Calculated properties

Crystal  Functional  Remark  E_ads (negative if bound) [eV]  Energy of formation from Al(s), HCl(g), HF(g) and H2(g) [eV]
AlClF2 adsorbed on Al-terminated RuAl(100)  optB88-vdW//rev-vdW-DF2  the same calculation in rev-vdW-DF2 missed its lab check  -2.84  -6.66